{"formula": "B2Al2PAs3", "sg": "Cm, no. 8", "xc": "GGA-PBEsol", "formation enthalpy [eV atom⁻¹]": -0.1}
{"formula": "PbBi2ZrO6", "sg": "R3", "xc": "GGA-PBEsol", "formation enthalpy [eV atom⁻¹]": -1.8}
{"formula": "PbLaAgSeTe2", "sg": "Cmcm, no. 63", "xc": "MACE-MPA-0 (machine-learned potential)", "formation enthalpy [eV atom⁻¹]": -0.9}
{"formula": "Li4SnSiS6", "sg": "Cm, no. 8", "xc": "r2SCAN+SOC", "formation enthalpy [eV atom⁻¹]": -1.1}
{"formula": "ScBi2AsSe4Te2", "sg": "Cm, no. 8", "xc": "DFT-LDA", "remark": "doubtful: it includes the strain energy of another functional's geometry", "formation enthalpy [eV atom⁻¹]": -0.5}
{"formula": "Y3AuZn2", "sg": "P-3m1, no. 164", "xc": "GGA-PBEsol", "formation enthalpy [eV atom⁻¹]": -0.5}
{"formula": "ScAgS2", "sg": "P3m1, no. 156", "xc": "r²SCAN", "formation enthalpy [eV atom⁻¹]": -1.4}
{"formula": "VAu2", "sg": "Immm, no. 71", "xc": "HSE", "remark": "not the ground state; doubtful: it relaxed to a cell whose proportions differ from the given one's by over 8%", "formation enthalpy [eV atom⁻¹]": -0.3}
{"formula": "K2CdSiS4", "sg": "I-42m, no. 121", "xc": "PET-OMAD-S (machine-learned potential)", "formation enthalpy [eV atom⁻¹]": -1.0}
{"formula": "Ba2PtSe", "sg": "R-3m, no. 166", "xc": "GGA-PBEsol", "formation enthalpy [eV atom⁻¹]": -1.3}
{"formula": "SnZnSe2", "sg": "P63mc, no. 186", "xc": "optB88-vdW", "remark": "doubtful: it includes the strain energy of another functional's geometry", "formation enthalpy [eV atom⁻¹]": -0.4}
{"formula": "HfTi2Si6", "sg": "C222, no. 21", "xc": "GGA-PBEsol", "formation enthalpy [eV atom⁻¹]": -0.6}